First-principles data

According to r2SCAN, Sr2GeI2 (C2/m) has an atomic volume of 38 A^3/atom. At the r2SCAN level, TiMoRe2 (R3m) shows an energy relative to the most stable decomposition products of 27 meV atom⁻¹ and a N(EF) of 0.43 per eV per atom. At the r2SCAN level, the (0001) face of ordered SrMg0.5Cd0.5Sn2O6 (R3) (remark: may be polar) shows a surface formation energy of 0.8 J/m2. According to HSE06, Li2C2 (Immm) has a calculated Eg^dir of 4.68 eV. At the r2SCAN level, BeMoTe (Cmcm) shows a crystal density of 7.26 g/cc, an energy relative to the most stable decomposition products of 224 meV atom⁻¹, a cohesive energy (E_coh) of 4.01 eV atom⁻¹ and a N(EF) of 0.41 per eV per atom. According to Boltzmann equation in PET-OMat, on a structure that the potential relaxed and DFT didn't, AlMoO3 (R3c) (temperature: 300, grain: 20) has a ratio of coherences' conductivity κC to total lattice thermal conductivity at room temperature (Boltzmann equation, machine-learned force field) of 2.91 %, a τ_4ph⁻¹/τ_tot⁻¹ for heat-carrying phonons at room temperature (machine-learned potential, Boltzmann equation) of 5.3 %, a phonon MFP at 50% of cumulative κL at room temperature from the Boltzmann transport equation with an MLIP of 50.8 nm, a lattice contribution to the a-axis thermal conductivity at room temperature (MLFF + BTE) of 12.08 W/(m·K), a MLIP-BTE κl ∥ b at room temperature of 12.08 W/(m·K) and a c-axis lattice thermal conductivity at room temperature from the Boltzmann transport equation with a machine-learned potential of 12.62 W/(m·K). At the r²SCAN+U level, NiMnCr2O6 (R3) shows a calculated energy band gap of 1.1 eV. At the r²SCAN+U level, BeCoCr4O8 (F-43m) shows an incompressibility of 200 GPa. At the r2SCAN level, the (11-20) face of HfTi2Nb4Mo (R3m) shows a surface formation energy of 2.1 J/m2. At the HSE06 level, Sr2LuTaN4 (P2/c) shows a magnetic moment per atom of 0.0 μB/atom. According to r2SCAN, alpha-gallium (spin-orbit: if heavy) has a smallest principal value of the phonon-limited resistivity tensor at room temperature of 7.18 μΩ·cm, a ratio of the resistivity along the least conductive direction to that along the most conductive of 7.23, a ρph(77 K) from Ziman's formula (r2SCAN, with any SOC correction) of 2.57 μΩ·cm, a temperature coefficient of the phonon-limited resistivity at room temperature (r2SCAN, with any spin-orbit correction) of 0.352 % per K, an electron Drude lifetime τD at room temperature from r2SCAN, with spin–orbit correction if any of 10.9 fs and a plasma frequency (r2SCAN, with any SOC correction) of 5.67 eV. According to SCAN, Zr3Nb3O3N7 (Cm) has a calculated energy band gap of 1.5 eV. According to DD-RSH-CAM, NdLuSc2O6 (Ibca) (remark: 4f levels left out) has a calculated energy band gap of 6.5 eV. At the r2SCAN level, CuAu-ordered GaSb0.5As0.5 shows a calculated EP at the smallest direct gap of 6.58 eV. According to r²SCAN+rVV10, CsNbTe2 (P6_3/mmc) has a magnetic moment per atom of 0.0 μB/atom. At the HSEsol level, Ga2AlAs3 (P3m1) shows a formation energy of -0.5 eV atom⁻¹. According to an NMR calculation (GIPAW in PBEsol, calibrated on measured shifts), Cu12Si3S8 (Fm-3m) (element: Si) has a site-averaged δ_iso(²⁹Si) of -196 ppm. According to r²SCAN+rVV10, Ag2Sc3AsTe4 (R-3m) has a formation energy of -1.0 eV atom⁻¹. At the r2SCAN level, Co5Si9P (I-4) (spin-orbit: if heavy) shows a phonon-limited resistivity at room temperature along the most conductive direction (r2SCAN, with any spin-orbit correction) of 10.26 μΩ·cm, a r2SCAN electrical resistivity anisotropy ratio (max/min, including any SOC correction) of 1.00, a ρph(77 K) from Ziman's formula (r2SCAN, with any SOC correction) of 0.88 μΩ·cm, a temperature coefficient of the phonon-limited resistivity at room temperature (r2SCAN, with any spin-orbit correction) of 0.419 % per K, an electron Drude lifetime τD at room temperature from r2SCAN, with spin–orbit correction if any of 14.3 fs and a plasma frequency (r2SCAN, with any SOC correction) of 5.78 eV. According to r²SCAN0, Cs3Ba2W2O8(AsO4) (P-1) has a calculated Eg^dir of 6.30 eV, a crystal density of 5.07 g/cc and an energy relative to the most stable decomposition products of 32 meV atom⁻¹. According to r²SCAN, with independent particles, TaVMoSi6 (P2) has a k (film, λ = 365 nm) of 2.31 and a real part of the film's complex refractive index at 365 nm of 4.01. At the r2SCAN level, CuCdAlS3 (Cm) shows a BTE-calculated LTC along the a axis at room temperature using r2SCAN of 4.94 W/(m·K), a lattice thermal conductivity along the b axis at room temperature (BTE, r2SCAN) of 6.93 W/(m·K), a lattice thermal conductivity κL in the c direction at room temperature from the phonon BTE with the r2SCAN functional of 5.09 W/(m·K), a phonon mean free path at 50% cumulative lattice thermal conductivity at room temperature (BTE, r2SCAN) of 169.8 nm, an isotopically pure average lattice thermal conductivity at room temperature (r2SCAN, BTE) of 5.80 W/(m·K) and a fractional four-phonon contribution to the inverse lifetime of heat-carrying phonons at room temperature from Boltzmann transport theory at the r2SCAN level of 17.7 %. At the r²SCAN+rVV10 level, ThCr2Si2-type SmNi2As2 (remark: 4f moments left out) shows a magnetic moment per atom of 0.0 μB/atom. According to r²SCAN with the coupling to phonons, Sc3SeS2 (P-3m1) has an electronic heat capacity coefficient γel (r2SCAN functional) of 13.21 mJ/(mol K²). According to PBEsol, the (331) face of DyScRhAg (F-43m) has a surface formation energy of 1.3 J/m2. According to r2SCAN, Sr3AgHBrF3 (Pmmn) has a formation energy of -2.7 eV atom⁻¹. At the r2SCAN level, brownmillerite Sr2In2O5 shows a formation energy of -2.4 eV atom⁻¹. At the HSE06 level, chalcopyrite BeSiAs2 (I-42d) shows an electron complexity factor (HSE06) of 4.4, a minimum eigenvalue of the electron effective mass tensor at the HSE06 level of 0.32 m_e, a largest principal electron effective mass (HSE06) of 0.38 m_e, a smallest HSE06 direct gap between the first and second conduction bands near the band edge of 0.00 eV, an assured electron Fermi-surface complexity factor Nv*K* at the HSE06 level of 1.5 and an assured m*_DOS,e (HSE06) of 0.45 m_e. At the PBEsol+DMFT at 600 K with a U on the anions level, PrFeN2 (Cmcm) (double counting: following, bands: pbesol, kelvin: 600, wavelength: 633) (remark: as a metal, which may be false; 4f levels left out) shows an energy gap of the paramagnetic phase in the DMFT optical-response calculation of 0.0 eV, a reflectivity at 633 nm (DMFT) of 30 %, a DMFT-calculated linear absorption coefficient for 633 nm light of 25.6 per μm, a DMFT optical spectral weight below 0.5 eV relative to band theory of 13 %, a DMFT-calculated solar-weighted absorptance of the optically smooth metal of 70 % and a T_vis of a 10 nm metal film from DMFT of 53 %. At the r2SCAN level, the (102) surface of CaRh2P2 (I4/mmm) shows a surface formation energy of 0.9 J/m2. According to r2SCAN, the (111) surface of Cs2LiScF6 (Fm-3m) has an ionization energy of 7.2 eV. According to r2SCAN, the (0001) face of Ti9Ge2N8 (P-3m1) has a WF of 5.5 eV.